First-principles data

According to PBEsol, Nb2Ta5 (R-3m) has a density of states within about 0.2 eV of the Fermi energy of 1.329 states/eV per atom.
At the SCAN level, Ag2HgS4Si (Pmn21) (-4.5% (001) biaxial strain, out-of-plane dimension fixed) shows a calculated smallest valence-to-conduction band gap at the same k-point of 1.026 eV.
At the PBEsol+DMFT level, BaO4Ru (I41/amd) (fixed CaRuO4 cell) shows a largest screened d-shell local moment in the paramagnetic phase of 1.215 Bohr magnetons and a largest instantaneous d-shell magnetic moment of 1.917 Bohr magnetons.
According to PBEsol, Co6Cr8PdPt (P2/m) (fixed Ti8Co6PdPt cell) has a magnetic moment per atom of 1.63 μ_B/atom.